ordered GaTe$_{0.25}$Se$_{0.75}$ in Cm, No. 8 by B1WC (remark: doubtful: it includes the strain energy of another functional's geometry) -> configurational energy (Pm ordering taken as zero) -4.410 meV atom⁻¹
Pd1 Pt3 Si4 in Cc, No. 9 by HSE06 (remark: doubtful: it includes the strain energy of another functional's geometry) -> configurational energy (Pm ordering taken as zero) -1.740 meV atom⁻¹
ordered Mg$_{0.5}$Zn$_{0.5}$O in Pna2$_1$, No. 33 by LDA -> configurational energy (Pm ordering taken as zero) -0.735 meV atom⁻¹
Ge1 Pb3 Se4 in C2/m, No. 12 by HISS (remark: doubtful: it includes the strain energy of another functional's geometry) -> configurational energy (Pm ordering taken as zero) -5.916 meV atom⁻¹